Calculated properties

Crystal	Space group	Functional	Remark	Enthalpy of formation [eV per atom]	expt.
SrCuO4	P-1	PBEsol	doubtful: it relaxed to a cell whose proportions differ from the given one's by over 8%	-1.25	-
Zr3CoGe2	No. 62	MACE-MPA-0 (machine-learned potential)	-	-0.71	-
Ti2WRh	No. 123	HSE06	doubtful: it includes the strain energy of another functional's geometry	-0.54	-
AgAuCu12Ga2	Imm2	PBEsol	-	-0.05	-
MoAl2	No. 63	r2SCAN	-	-0.33	-
MgZrO3	No. 148	LDA	doubtful: it includes the strain energy of another functional's geometry	-3.50	-
wolframite-type MgWO4	P2/c	LDA	doubtful: it includes the strain energy of another functional's geometry	-2.81	formation enthalpy -345.2 kcal/mol (298 K)
SrSnS2	No. 11	PBEsol+D3(BJ)	doubtful: it includes the strain energy of another functional's geometry	-1.58	-
La2Ni3Ge	No. 187	PBEsol	-	-0.49	-
LuPo	No. 225	OFR2	doubtful: it includes the strain energy of another functional's geometry	-0.75	-
Mo3Co5	No. 65	SCAN+rVV10	doubtful: it includes the strain energy of another functional's geometry	0.21	-
V4Pt5Au	No. 123	vdW-DF3-opt2	doubtful: it includes the strain energy of another functional's geometry	-0.49	-
CdI2	No. 164	PET-MAD-S 1.6 (machine-learned potential)	doubtful: it includes the strain energy of another functional's geometry	-0.88	CdI2 (CdI2 type, P-3m1): formation enthalpy -48 kcal/mol (298 K)
Ti4AuC2As	No. 187	PBEsol	-	-0.85	-
ordered W2.5Mo0.5Al	No. 115	HSE06	-	-0.09	-
Ba3SrBi2S	No. 71	PET-OMat-S (machine-learned potential)	-	-1.19	-